DFT results

## Cu2YCaGe2 (No. 164)
r²SCAN results
reflection dip wavelength λ_dip: 410 nm
reflectance at the dip: 23 %

## Ga2Ru3Sc (No. 65)
r²SCAN results
reflection dip wavelength λ_dip: 610 nm
reflectance at the dip: 41 %

## Al9ZnMg2 (No. 123)
r²SCAN results
reflection dip wavelength λ_dip: 720 nm
reflectance at the dip: 77 %

## Sn4RuSc (No. 140)
r²SCAN results
reflection dip wavelength λ_dip: 410 nm
reflectance at the dip: 50 %

## Sc4InGeC2 (P-6m2)
r²SCAN results
reflection dip wavelength λ_dip: 410 nm
reflectance at the dip: 36 %

## PdRuAs (No. 216)
r²SCAN results
reflection dip wavelength λ_dip: 400 nm
reflectance at the dip: 39 %

## La3Al4Si6 (P-3m1)
r²SCAN results
reflection dip wavelength λ_dip: 650 nm
reflectance at the dip: 42 %

## Ga4PdMg (No. 63)
r²SCAN results
reflection dip wavelength λ_dip: 690 nm
reflectance at the dip: 70 %

## Pt3Al5Si (C2/c)
r²SCAN results
reflection dip wavelength λ_dip: 410 nm
reflectance at the dip: 22 %

## CuFeGe (No. 129)
r²SCAN results
reflection dip wavelength λ_dip: 550 nm
reflectance at the dip: 50 %

## Zn3Cu2Hf (No. 194)
r²SCAN results
reflection dip wavelength λ_dip: 450 nm
reflectance at the dip: 41 %

## Heusler PbPd2Y (No. 225)
r²SCAN results
reflection dip wavelength λ_dip: 460 nm
reflectance at the dip: 26 %

## Al6Ga8Zn (No. 147)
r²SCAN results
reflection dip wavelength λ_dip: 510 nm
reflectance at the dip: 80 %

## HgRu2Y3 (No. 123)
r²SCAN results
reflection dip wavelength λ_dip: 440 nm
reflectance at the dip: 37 %

## TiCu6GeS8 (No. 216)
r²SCAN results
reflection dip wavelength λ_dip: 600 nm
reflectance at the dip: 26 %

## Ni2Zn11 (I-43m)
r²SCAN results
reflection dip wavelength λ_dip: 410 nm
reflectance at the dip: 62 %

## AgMnY2 (No. 123)
r²SCAN results
reflection dip wavelength λ_dip: 450 nm
reflectance at the dip: 35 %

## SnGaCa2 (No. 38)
r²SCAN results
reflection dip wavelength λ_dip: 550 nm
reflectance at the dip: 42 %

## ZrSb (No. 198)
r²SCAN results
reflection dip wavelength λ_dip: 420 nm
reflectance at the dip: 42 %

## ScPdCu (Cmcm)
r²SCAN results
reflection dip wavelength λ_dip: 510 nm
reflectance at the dip: 42 %

## Al3WZr2 (No. 166)
r²SCAN results
reflection dip wavelength λ_dip: 510 nm
reflectance at the dip: 46 %

## Mo5Sb4 (No. 87)
r²SCAN results
reflection dip wavelength λ_dip: 690 nm
reflectance at the dip: 46 %

## AuFeTi2 (No. 123)
r²SCAN results
reflection dip wavelength λ_dip: 480 nm
reflectance at the dip: 47 %

## V3C2P (No. 194)
r²SCAN results
reflection dip wavelength λ_dip: 500 nm
reflectance at the dip: 44 %

## Ni3ScB2 (No. 74)
r²SCAN results
reflection dip wavelength λ_dip: 430 nm
reflectance at the dip: 41 %

## Zr2Al3Si2 (C2/m)
r²SCAN results
reflection dip wavelength λ_dip: 600 nm
reflectance at the dip: 51 %

## AuHf2C (No. 194)
r²SCAN results
reflection dip wavelength λ_dip: 520 nm
reflectance at the dip: 35 %

## Pd4La2Ge3Sb (No. 115)
r²SCAN results
reflection dip wavelength λ_dip: 420 nm
reflectance at the dip: 34 %

## CrAlO4 (No. 65)
r²SCAN+U results
reflection dip wavelength λ_dip: 530 nm
reflectance at the dip: 10 %

## Ru6TaZr5 (No. 71)
r²SCAN results
reflection dip wavelength λ_dip: 490 nm
reflectance at the dip: 50 %

## AlPdLaGe2 (No. 119)
r²SCAN results
reflection dip wavelength λ_dip: 610 nm
reflectance at the dip: 48 %

## LaTiIr2Zn (I-4m2)
r²SCAN results
reflection dip wavelength λ_dip: 520 nm
reflectance at the dip: 51 %